DFT results

With GGA-PBEsol, we obtain for Br2 Cl1 K3 (#187) (P-6m2 order with 19% unlike pairs) a total energy with respect to the P-6m2 configuration with 38% unlike-atom pairs of 1.509 meV per atom.